Computed values

crystal & case & method & average distance between the defect S and its 3 neighbouring Ge atoms in a supercell of 64 lattice sites sampled at a single k-point [angstrom] & net integrated spin magnetization [μB] \\
\hline
germanium-I & As$_{Ge}$–S$_{Ge}$ complex, experimental lattice constants, q = +1, C_3v point group & r2SCAN & 2.378 & 0 \\